Calculated properties

| crystal | symmetry | theory | absorption of a small sphere in water (400 to 700 nm) [μm²/μm³] | absorption of a small sphere in water (700 to 1350 nm) [μm²/μm³] |
|---|---|---|---|---|
| Ba2Zn4InAl3 | P-4m2 | DFT-r2SCAN | 15 | 7.4 |
| IrPtCuGa | F-43m | DFT-r2SCAN | 16 | 5.5 |
| La2TiPt3Si4 | P-4m2 | DFT-r2SCAN | 17 | 5.5 |
| BaInGe | P63/mmc | DFT-r2SCAN | 12 | 8.3 |